HSE06 hybrid DFT gives Ga3AlN3Sb [Pm] an electronic density of states near the Fermi level (within about 0.2 eV) of 0.111 states/eV per atom.
r2SCAN meta-GGA gives UGeSe [I4/mmm] (+1.5% uniaxial strain along [001]) an electronic density of states near the Fermi level (within about 0.2 eV) of 1.365 states/eV per atom, a spin polarization P close to the Fermi level of 86.25 % and a largest local magnetic moment (spin contribution) of 2.089 μB. Experimentally, unstrained UGeSe (UGeTe type, I4/mmm) has an ordered moment of 0.3 μB (for U).
r2SCAN meta-GGA predicts that cubic VPbO$_3$ has an electronic density of states near the Fermi level (within about 0.2 eV) of 0.312 states/eV per atom, a spin polarization P close to the Fermi level of 99.83 % and a largest local magnetic moment (spin contribution) of 1.069 μB.
HSE06 hybrid DFT predicts that trigonal Ga$_3$AuSc$_2$ [P3m1, trigonal] (shear strain of +5.4% between the [0001] and [11$\bar{2}$0] directions) has an electronic density of states near the Fermi level (within about 0.2 eV) of 0.175 states/eV per atom.